NH3(ad) → NH2(ad) + H(ad) on Cp/Mo(321) (Cp precoverage 2.4 × 10¹⁴ cm⁻²), simulation cell of 1.67 nm² in the surface plane | harmonic transition-state theory on optB88-vdW//rev-vdW-DF2 (remark: the same calculation in rev-vdW-DF2 missed its lab check on clean surfaces' barriers; the layer has a lower arrangement that the search missed) | base-10 logarithm of the forward reaction rate constant in s⁻¹ at 200 °C 6.5 | base-10 logarithm of the forward reaction rate constant in s⁻¹ at 300 °C 7.6 | base-10 logarithm of the forward reaction rate constant in s⁻¹ at 400 °C 8.3
non-crystalline In–Ga–Zn oxide with [In]:[Ga]:[Zn] = 3:2:1, Zn atom (bonded to 4 O; 3.20 Å from the defect) at interstitial H (charge -1; as H on metal; nearest metals In at 1.8 Å, In at 1.9 Å, In at 2.7 Å, In at 3.0 Å and Zn at 3.2 Å) | LAK on r2SCAN geometries (remark: such values missed their lab check; a learned potential made the glass; usually not the lowest form at this charge; the sign means little, as η is near 1) | ⁶⁷Zn quadrupolar coupling constant C_Q 13.1 MHz
adsorbate-free Al(111), reaction TaCl5 → TaCl4* + Cl* (dissociative adsorption), 1.10 nm² slab cell | RPBE//r2SCAN+rVV10 (remark: not checked against measurements) | adsorption energy before reaction (negative if bound) 0.11 eV | reaction energy relative to the separated reactants -0.25 eV | energy change from the separated reactants to the product, at the best site located -0.50 eV
Mg-doped 4H-SiC (P6₃mc, 1.3×10²¹ cm⁻³, 2.78% of C sites substituted), periodic array of neutral dopants, site beside 4 Si (quasi-cubic), at the undoped r2SCAN lattice, site symmetry 1 | r²SCAN (remark: not checked against measurements; another form is close in energy, and other methods may prefer it) | Δc/c upon cell relaxation 0.813 % | relative change in lattice parameter perpendicular to c at zero stress 0.447 % | linear lattice strain per unit dopant concentration 4.23 Å^3 | calculated bandgap variation arising from impurity-induced lattice strain alone -0.018 eV
bare monoclinic HfO2(001), C atom (bonded to O and 2 C, and to O of the surface) of intact adsorbed hexafluoroacetylacetone (enol), coverage 0.95 per nm² | r2SCAN ΔSCF on r2SCAN+rVV10 geometries (remark: its lab check passed, but had no case like this; the surface is metastable, as it has a lower form; at best metastable, as a reacted form is lower; a bond of the surface opens) | C 1s binding energy (referenced to the vacuum level of the adsorbate-free surface, calibrated to one measured line) 294.44 eV
bixbyite In2O3 (Ia-3), Zn on In's site next to a vacancy of In, in its lowest form at each charge | HSE06 (remark: the supercell may bias an open shell's anisotropy; not checked against measurements) | hydrostatic strain-induced shift in formation energy for charge state q = -1 at ΔV/V = -1.5%, with E_F at the valence band maximum -27 meV | hydrostatic strain-induced shift in formation energy for charge state q = -1 at ΔV/V = +1.5%, with E_F at the valence band maximum 3 meV | formation energy relative to the unstrained crystal at -2% biaxial strain in the (001) plane, most stable orientation, defect charge -1, Fermi energy at the valence band edge -202 meV | formation energy relative to the unstrained crystal at +2% biaxial strain in the (001) plane, most stable orientation, defect charge -1, Fermi energy at the valence band edge -151 meV | formation energy at -1% strain under [110] uniaxial stress relative to the unstrained crystal, charge state -1, energetically most favourable orientation, Fermi level at the valence band maximum -90 meV | formation energy at +1% strain under [110] uniaxial stress relative to the unstrained crystal, charge state -1, energetically most favourable orientation, Fermi level at the valence band maximum -53 meV
HfSiO4 (I41/amd), W on Hf's site | r²SCAN (remark: this charge state isn't settled) | Bader charge of the W atom in charge state -4 0.71 e
zinc-blende GaAs (F-43m), Ta on Ga's site, charge +2, atom: As with 1 Ta at 2.47 Å and 3 Ga at 2.53 Å, 2.5 Å from the defect | r2SCAN ΔSCF (remark: such values missed their lab check; one k-point can split like atoms by about 0.3 eV; less sure, as charge may have moved towards the hole) | As 3d core-level shift relative to the perfect crystal 0.51 eV | final-state relaxation contribution to the As 3d BE shift from the perfect-lattice value -0.03 eV